DFT results

## zirconium carbide (Zr₂C) (No. 164)
PET-OMat-S (machine-learned potential) results
E_form: -0.65 eV/atom

## Ag₄Cl₂IBr (No. 39)
hybrid DFT (HSE06) results
E_form: -0.56 eV/atom